HSE06 (partly with r2SCAN force constants) + T-matrix and Boltzmann transport run on alpha-gallium(III) oxide [R-3c], Al at an interstitial site, charge +3, no free-carrier scattering, 1e20 defects/cm³, averaged over directions (remark: the same calculation in r2SCAN missed its lab check on dopants that give free carriers; the defect's scattering is probably a little low) finished: κ_L (300 K, massless defect, IFC perturbation only) = 11.0 W/(m·K)